Simulation summary

formula & symmetry & functional & result \\
\hline
BaTi₄Cu₂ & Cmcm & r2SCAN meta-GGA & cell volume per atom 22 A^3/atom \\
CuNiO₃ & R-3 & r2SCAN meta-GGA & ΔE_f -0.8 eV/atom \\